formula, space group, method, electron effective mass [electron masses]
Be3Zn5S5Se3, P3m1, GGA-PBEsol, 0.21
CsRbS, P6_3/mmc, LDA, 0.38